Relaxed structures from a DFT study of an N vacancy near the interface of Si3N4 on GaN(1-100)

They can include metastable forms and reference structures, such as a clean host or a free molecule. Learned potentials proposed many of the starting structures, and made any amorphous part.

A periodic cell (Ga160H36N299Si100, charge -1), relaxed in HSE06:
595
Lattice="12.7344 10.3688 0 -12.7344 10.3688 0 -0.7444 -0.0573 24.4299" pbc="T T T"
Ga -8.045 12.793 0.441
Ga -4.944 12.971 0.447
Ga 7.785 12.966 0.449
Ga -1.787 2.444 0.519
N 4.564 4.466 0.523
Ga 1.505 7.731 0.489
Ga -1.785 12.812 0.539
Ga 4.69 12.856 0.48
N 4.56 14.873 0.541
Ga 1.471 2.495 0.632
N -11.307 9.567 0.63
N 1.514 9.712 0.632
N 1.296 4.474 0.688
N -5.043 4.614 0.704
N -1.857 9.695 0.698
N 10.828 9.687 0.684
Ga 1.468 12.928 0.678
N -5.05 14.989 0.682
N 1.297 14.971 0.703
N -1.91 4.462 0.758
N -7.987 9.686 0.848
N 4.68 9.69 0.791
N -1.912 14.83 0.751
Ga -1.823 7.711 0.902
Ga 4.542 7.73 0.873
Ga -8.166 7.751 0.937
Ga 1.28 18.035 0.935
Ga -1.911 18.097 0.927
Ga -4.989 7.718 0.961
Ga 7.705 7.72 0.953
N -4.947 9.656 0.977
N 7.755 9.66 0.965
N -0.198 1.894 1.545
Ga 2.93 5.133 1.545
Ga -0.139 10.342 1.504
Ga 12.534 10.321 1.509
N -3.392 12.322 1.543
N 9.338 12.322 1.536
Ga -0.241 5.19 1.644
Ga -9.697 10.327 1.628
N -9.629 12.275 1.582
N -0.186 12.308 1.567
N 3.108 12.339 1.617
N -6.474 12.359 1.57
N 6.253 12.362 1.587
Ga 2.955 15.511 1.59
Ga -3.442 5.146 1.739
Ga 6.09 5.134 1.666
N -0.183 7.15 1.719
N 2.93 7.074 1.728
Ga -3.354 10.379 1.729
Ga 3.039 10.373 1.679
Ga 6.186 10.415 1.744
Ga 9.342 10.386 1.726
Ga -3.468 15.512 1.731
Ga -0.298 15.51 1.694
Ga 6.115 15.512 1.693
N -6.608 7.075 1.839
N 6.092 7.075 1.811
Ga -6.501 10.424 1.784
N -0.333 17.467 1.848
N 2.926 17.456 1.763
N -3.408 7.086 1.857
N -3.465 17.451 1.877
Ga -0.209 2.555 3.405
Ga 3.023 2.56 3.422
N 2.972 4.51 3.426
N -0.187 9.733 3.41
Ga -6.551 12.946 3.444
Ga -3.392 12.928 3.44
Ga -0.209 12.912 3.44
Ga 9.343 12.931 3.435
N -0.211 20.083 3.419
N -3.424 4.502 3.548
N -0.235 4.509 3.481
Ga 2.931 7.73 3.519
Ga -0.197 7.762 3.513
N -9.753 9.699 3.472
N -3.368 9.721 3.549
N 2.991 9.705 3.491
N 9.352 9.72 3.546
Ga 3.029 12.943 3.461
Ga 6.186 12.94 3.457
N -6.606 14.886 3.498
N -3.432 14.87 3.543
N -0.243 14.867 3.519
N 2.973 14.895 3.456
N 6.132 14.884 3.514
Ga -6.589 7.759 3.62
Ga -3.393 7.756 3.628
Ga 6.113 7.754 3.597
Ga 9.303 7.757 3.644
N -6.56 9.721 3.582
N 6.157 9.721 3.557
Ga -0.262 18.129 3.619
Ga 2.945 18.108 3.576
N -1.791 1.934 4.381
N 1.399 1.935 4.354
Ga 1.376 5.145 4.382
Ga -1.804 5.154 4.436
Ga 4.53 5.16 4.413
Ga -1.752 10.345 4.409
Ga 1.386 10.35 4.381
Ga -11.359 10.352 4.37
Ga -8.177 10.355 4.434
Ga 4.559 10.351 4.445
Ga 10.962 10.354 4.413
N -8.142 12.304 4.4
N -4.972 12.308 4.407
N -1.795 12.299 4.394
N 1.405 12.308 4.378
N 4.599 12.306 4.421
N 7.767 12.306 4.411
Ga 1.37 15.514 4.409
Ga 4.543 15.53 4.436
Ga -5.008 5.159 4.459
N -8.198 7.115 4.495
N -4.999 7.112 4.518
N -1.784 7.112 4.486
N 1.364 7.102 4.466
N 4.518 7.112 4.484
N 7.7 7.112 4.52
Ga -4.961 10.358 4.463
Ga 7.754 10.356 4.452
Ga -5.024 15.528 4.453
Ga -1.829 15.513 4.458
N -1.84 17.47 4.532
N 1.352 17.472 4.481
Ga -1.794 2.56 6.243
Ga 1.389 2.563 6.218
N 1.385 4.515 6.242
N -11.358 9.707 6.223
N 1.383 9.705 6.231
Ga -8.16 12.944 6.249
Ga 1.39 12.93 6.239
N -5.005 4.518 6.291
N -1.813 4.512 6.28
N 4.554 4.526 6.263
Ga -1.801 7.74 6.307
Ga 1.37 7.742 6.282
Ga -8.186 7.758 6.317
Ga -4.998 7.752 6.332
Ga 4.539 7.752 6.306
Ga 7.714 7.752 6.335
N -8.185 9.714 6.266
N -4.976 9.708 6.28
N -1.772 9.701 6.254
N 4.553 9.711 6.274
N 7.75 9.708 6.275
N 10.951 9.703 6.258
Ga -4.982 12.939 6.263
Ga -1.797 12.923 6.255
Ga 4.579 12.942 6.266
Ga 7.755 12.938 6.265
N -5.012 14.888 6.288
N -1.823 14.875 6.297
N 1.382 14.885 6.261
N 4.557 14.895 6.278
Ga -1.831 18.112 6.341
Ga 1.364 18.115 6.301
N -0.193 1.923 7.179
Ga -3.409 5.145 7.214
Ga -0.207 5.138 7.184
Ga 2.967 5.157 7.195
Ga 6.135 5.163 7.218
N -6.596 7.118 7.239
N -3.405 7.1 7.229
N -0.213 7.094 7.213
N 2.952 7.112 7.221
N 6.124 7.117 7.247
Ga -12.928 10.337 7.181
Ga -3.371 10.337 7.164
Ga -0.187 10.332 7.184
Ga 2.956 10.347 7.178
Ga 9.352 10.34 7.166
Ga -9.782 10.351 7.169
Ga -6.58 10.358 7.159
Ga 6.153 10.356 7.168
N -9.759 12.307 7.177
N -6.576 12.314 7.204
N -3.387 12.294 7.193
N -0.195 12.289 7.19
N 2.979 12.305 7.19
N 6.164 12.312 7.213
N 9.352 12.296 7.189
Ga -3.424 15.513 7.223
Ga -0.216 15.506 7.196
Ga 2.968 15.526 7.206
Ga 6.146 15.532 7.222
N -3.432 17.468 7.245
N -0.226 17.463 7.218
N 2.954 17.482 7.219
Ga -0.188 2.536 9.04
Ga -3.384 2.553 9.044
N -0.204 4.488 9.026
N 2.987 4.535 9.048
Ga -0.233 7.724 9.037
Ga -9.78 7.757 9.042
Ga 2.955 7.754 9.046
N -9.773 9.714 9.005
N -6.579 9.727 8.971
N -3.383 9.681 8.977
N -0.176 9.682 9.024
N 2.965 9.712 9.013
N 6.154 9.725 8.981
N 9.343 9.682 8.981
Ga -3.387 12.921 9.047
Ga -0.189 12.903 9.049
Ga -9.751 12.954 9.025
Ga 2.985 12.951 9.036
N -0.21 14.856 9.035
Ga -0.244 18.095 9.042
N -0.182 20.052 9.021
N -3.433 4.502 9.058
Ga -3.434 7.724 9.065
Ga -6.594 7.77 9.07
Ga 6.13 7.768 9.079
Ga -6.57 12.963 9.06
Ga 6.167 12.961 9.067
N -6.59 14.907 9.061
N -3.442 14.871 9.066
N 2.986 14.902 9.054
N 6.15 14.905 9.062
Ga -3.453 18.095 9.077
Ga -1.816 5.094 9.945
N -1.833 7.048 9.94
Ga -1.794 10.287 9.905
Ga 7.758 10.349 9.878
Ga 10.935 10.289 9.907
Ga -8.165 10.403 9.865
Ga -4.973 10.35 9.866
Ga 4.57 10.398 9.878
N -1.846 17.417 9.94
N 1.352 17.463 9.944
N -1.782 1.877 9.966
N 1.421 1.91 9.988
Ga 1.382 5.133 9.96
Ga -5.017 5.154 10.039
Ga 4.576 5.177 10.018
N -8.196 7.129 9.977
N -5.029 7.107 10.03
N 1.356 7.094 9.956
N 4.533 7.13 9.997
N 7.692 7.107 10.046
Ga -11.336 10.323 9.987
Ga 1.401 10.319 9.993
N -1.784 12.244 9.97
N -4.971 12.315 9.994
N 1.421 12.276 9.995
N 7.767 12.314 9.997
N -8.179 12.363 10.004
N 4.558 12.359 10.012
Ga -5.028 15.524 10.047
Ga -1.825 15.463 9.951
Ga 1.378 15.501 9.963
Ga 4.58 15.544 10.013
N -4.971 9.683 11.633
N 7.758 9.682 11.647
N -8.117 9.779 11.637
N -1.783 9.584 11.686
N 10.945 9.585 11.69
N 4.616 9.777 11.652
Ga -1.758 2.457 11.824
Ga 1.462 2.525 11.832
N -1.828 4.4 11.752
N 1.41 4.47 11.785
Ga -1.89 7.64 11.765
Ga 1.304 7.731 11.765
Ga -8.246 7.822 11.778
Ga 4.485 7.821 11.804
Ga -1.758 12.824 11.829
Ga 1.461 12.89 11.839
N -1.836 14.767 11.756
N 1.406 14.835 11.787
Ga -1.908 18.01 11.765
Ga 1.295 18.102 11.751
N -5.07 4.546 11.904
N 4.608 4.619 11.89
Ga -5.073 7.76 11.889
Ga 7.647 7.759 11.907
N -11.3 9.692 11.851
N 1.437 9.689 11.858
Ga -8.166 13.04 11.87
Ga -4.936 12.963 11.858
Ga 4.569 13.036 11.876
Ga 7.801 12.961 11.86
N -5.081 14.916 11.913
N 4.612 14.984 11.881
Ga -6.505 10.411 12.539
Ga -3.371 10.143 12.616
Ga 9.359 10.142 12.628
Ga 6.225 10.408 12.56
N -6.56 12.332 12.644
N -0.305 17.326 12.629
N -0.094 1.854 12.748
Ga -0.231 4.961 12.712
N -0.292 6.961 12.652
N 2.854 7.101 12.736
Ga -12.962 10.247 12.745
Ga -0.226 10.242 12.747
N 6.177 12.332 12.652
Ga -0.236 15.324 12.712
N 2.856 17.467 12.697
Ga -3.397 4.956 12.789
Ga 2.943 5.166 12.774
N -3.456 6.938 12.763
Ga -9.594 10.333 12.761
Ga 3.138 10.33 12.772
N -3.351 12.103 12.79
N 9.385 12.104 12.79
N -0.093 12.215 12.754
Ga -3.405 15.323 12.793
Ga 2.946 15.532 12.762
N -3.47 17.306 12.776
N -6.728 7.369 12.926
Ga -6.611 5.299 13.038
N 5.999 7.369 12.959
N -9.697 12.299 12.977
N 3.035 12.295 12.983
Ga 6.114 5.302 13.062
H -6.569 12.507 13.649
H 6.171 12.515 13.655
N -8.886 9.159 14.13
H -0.763 9.869 14.137
H -0.76 20.244 14.138
Si -10.061 7.977 14.222
N -3.765 9.191 14.197
N 3.842 9.17 14.151
N 8.962 9.193 14.213
Si -0.288 7.417 14.323
Si 2.672 7.986 14.266
Si -7.273 8.548 14.346
Si -0.301 17.782 14.296
N -3.421 3.882 14.374
N -0.293 4.051 14.357
N 3.162 4.349 14.427
Si -3.45 7.536 14.441
Si 5.447 8.553 14.388
N -6.356 9.964 14.365
N 6.374 9.964 14.387
N -3.446 14.245 14.376
N -0.316 14.401 14.351
N 3.172 14.713 14.413
Si -3.147 2.192 14.511
Si -0.098 2.387 14.456
Si -3.152 12.556 14.511
Si -0.102 12.743 14.463
Si -3.465 17.904 14.456
N 1.057 8.454 14.644
N 1.059 18.804 14.608
Si -9.822 13.031 14.65
Si 2.911 13.031 14.655
N -1.849 7.505 14.97
N -6.736 15.381 15.018
N 6.021 15.364 14.985
N -1.857 17.866 14.964
N -1.56 1.779 15.116
N -1.566 12.139 15.122
Si -4.849 10.032 15.18
Si 7.884 10.039 15.198
N 1.405 2.128 15.384
N 1.404 12.504 15.404
N 0.287 16.642 15.406
H -1.552 0.865 15.55
N -4.307 6.315 15.482
N 0.296 6.296 15.461
Si 4.479 14.792 15.524
N -4.331 16.685 15.512
Si 4.459 4.429 15.552
H -1.564 11.224 15.552
N -4.14 11.585 15.628
N 8.594 11.596 15.629
N 2.879 7.192 15.749
N -7.155 7.571 15.743
N 2.88 17.508 15.679
N 5.554 7.588 15.802
N -8.468 13.024 15.81
N 4.269 13.026 15.809
Si -0.375 15.187 15.849
Si -3.542 4.683 15.859
Si -0.349 4.822 15.863
Si -3.571 15.041 15.863
H -1.794 17.644 15.95
Si -5.969 6.303 16.026
H -1.796 7.282 15.957
Si 6.736 6.311 16.064
Si 1.27 7.467 16.14
Si 1.276 17.796 16.084
N -1.949 4.866 16.52
N -5.03 9.026 16.532
H -5.421 13.88 16.529
H 7.338 13.892 16.478
N -1.97 15.216 16.512
N 7.699 9.046 16.559
Si -8.535 7.116 16.682
H -6.005 8.781 16.672
H 6.725 8.792 16.687
Si 4.182 7.116 16.774
N -4.464 3.558 16.885
N -10.519 10.44 16.881
N -4.472 13.906 16.896
N 4.229 5.365 17.02
N 2.227 10.475 16.955
N 4.27 15.745 16.982
Si 1.609 1.716 17.123
H 1.587 4.821 17.131
H 1.564 15.236 17.115
N 0.646 4.457 17.236
Si 1.617 12.124 17.157
N 0.626 14.872 17.233
Si -4.07 12.228 17.302
Si 8.663 12.249 17.299
Si -8.314 12.594 17.471
Si 4.413 12.62 17.476
N 0.807 8.027 17.629
H -2.815 9.76 17.583
H 9.898 9.768 17.619
N 0.783 18.355 17.56
Si -11.71 9.687 17.843
N -6.111 6.25 17.879
N 6.558 6.266 17.936
Si -4.194 9.446 17.938
Si 1.054 9.723 17.93
N -0.703 20.275 17.928
Si 8.518 9.47 17.974
N -0.675 9.947 18.008
N -7.95 10.954 18.03
N 4.777 10.983 18.033
Si -1.849 5.339 18.136
N -8.887 8.102 18.063
Si -9.317 9.836 18.094
Si 3.446 9.835 18.149
N -9.895 12.827 18.13
N 2.841 12.914 18.142
Si -1.893 15.699 18.124
N 0.226 1.941 18.248
N 3.822 8.07 18.188
N -7.119 13.658 18.228
N 5.618 13.668 18.232
Si 5.38 15.466 18.243
N -2.626 2.096 18.281
Si 5.325 5.088 18.296
N -1.787 7.032 18.349
N -4.993 11.011 18.29
N 7.736 11.051 18.302
N 0.242 12.376 18.285
N -2.631 12.456 18.305
N -1.859 17.391 18.307
Si -0.628 8.219 18.55
Si -0.665 18.551 18.462
Si -1.245 1 18.71
Si 0.362 3.632 18.718
Si 0.361 14.081 18.729
Si -1.211 11.42 18.756
H 2.362 16.559 18.85
N -4.263 8.057 18.948
N -3.381 5.131 18.983
N 8.435 8.07 18.98
Si -6.519 10.619 19.022
Si 6.207 10.683 19.029
N -3.417 15.485 18.975
H 2.248 6.234 19.077
N -1.15 4.199 19.228
N -10.667 9.824 19.222
N -1.174 14.584 19.238
Si -5.866 7.488 19.273
Si 6.828 7.534 19.291
N 2.13 9.844 19.301
Si -2.756 3.507 19.411
Si -3.178 6.836 19.4
N -6.689 8.98 19.398
N 6.036 9.048 19.395
Si -2.784 13.875 19.419
Si -3.226 17.192 19.395
Si 3.435 17.382 19.4
Si 3.38 7.007 19.594
N 4.796 16.256 19.699
N 4.707 5.81 19.773
Si 2.756 2.779 19.859
N 1.565 4.042 19.899
H -5.223 4.361 19.891
Si -6.914 13.114 19.888
Si 5.783 13.167 19.906
Si 2.748 13.305 19.856
N 1.56 14.59 19.908
H -5.24 14.746 19.916
H -7.379 8.911 20.141
N -0.152 18.689 20.067
N -0.1 8.416 20.152
H 5.393 8.992 20.179
N 10.983 10.722 20.336
N -1.604 10.859 20.432
Si -11.266 8.908 20.512
N -6.681 11.52 20.501
N 6.002 11.58 20.51
N -8.416 13.552 20.473
N 4.302 13.686 20.49
Si 1.537 8.925 20.588
N -5.769 14.181 20.58
N 6.953 14.228 20.584
N -9.903 7.84 20.798
N -3.293 2.809 20.92
N -3.284 13.193 20.944
H -0.661 3.339 21.034
N -2.729 6.892 21.011
N -5.813 7.22 21.005
N 6.808 7.264 21.014
N 2.769 7.834 21.042
N -10.567 12.085 21.043
N 2.064 12.242 20.977
H -0.694 13.781 20.961
N -2.803 17.248 21.014
Si 4.697 4.707 21.136
Si 4.786 15.208 21.11
H -2.044 6.163 21.219
H 2.611 11.44 21.238
H -2.089 16.553 21.242
Si -0.9 19.801 21.165
H -5.606 6.275 21.294
H 6.549 6.345 21.327
Si -0.755 9.56 21.26
N -0.621 2.386 21.366
Si -2.141 1.643 21.506
Si 1.679 4.778 21.47
H -9.83 11.592 21.533
Si 1.745 15.408 21.455
Si -2.097 12.108 21.591
N -0.656 12.987 21.588
N -12.079 9.717 21.814
N 3.266 5 21.93
N 0.846 9.8 21.895
Si -4.715 13.601 21.878
Si 8.019 13.6 21.869
N 3.352 15.645 21.862
Si 0.917 2.179 22.12
N 0.955 6.145 22.189
Si 0.945 12.763 22.158
Si -6.831 11.369 22.292
Si 5.87 11.422 22.312
Si -2.9 7.829 22.389
Si -5.759 8.266 22.442
Si 6.847 8.313 22.449
N 1.162 16.809 22.359
Si -3.041 18.188 22.387
H -1.365 3.696 22.459
H -1.162 14.331 22.484
Si 2.643 17.822 22.49
N -1.812 19.387 22.529
N -4.174 9.028 22.649
N 8.449 9.049 22.642
N -1.701 9.065 22.567
N 1.101 3.752 22.674
Si 2.158 7.289 22.701
N -6.968 9.582 22.668
N 5.64 9.653 22.665
N 1.22 14.355 22.655
N -7.184 15.245 22.662
N 5.564 15.225 22.689
N -4.323 4.604 22.849
N -1.41 4.639 22.816
N -5.615 12.472 22.907
N 7.134 12.478 22.906
N -4.301 14.974 22.853
N -1.287 15.274 22.878
N -10.039 9.177 23.091
N -2.584 11.697 23.215
N 10.132 11.674 23.169
N -8.295 11.613 23.29
N 4.458 11.766 23.326
Si 0.184 5.062 23.384
Si 4.024 5.298 23.416
Si -11.537 10.013 23.386
Si -2.866 10.023 23.402
Si 9.806 10.014 23.377
Si 1.422 10.188 23.441
Si 0.329 15.617 23.435
Si 4.066 15.678 23.432
Si -5.757 5.335 23.525
Si -8.54 9.913 23.524
Si 4.001 10.1 23.494
Si -5.763 15.721 23.499
Si -2.824 5.123 23.575
N 3.595 6.909 23.624
N -5.826 7.033 23.647
N 6.823 7.051 23.637
N -11.77 11.668 23.564
N 1.001 11.843 23.562
Si -2.803 15.534 23.584
N -2.811 6.791 23.707
N -8.981 6.939 23.685
N -2.93 17.191 23.742
H -0.236 6.421 24.082
H -0.012 17.183 24.096
H -5.752 9.853 24.423
H 6.953 9.859 24.411
